| Formula | Space group | Theory | Optical dielectric constant (real part, 633 nm) | Dielectric loss factor ε″ at 633 nm wavelength |
|---|---|---|---|---|
| ordered Ba0.5Sr0.5Au2 | P6/mmm, no. 191 | DFT-r2SCAN | -0.84 | 15 |
| GaMgRu | I4mm, no. 107 | DFT-r2SCAN | 5.5 | 13 |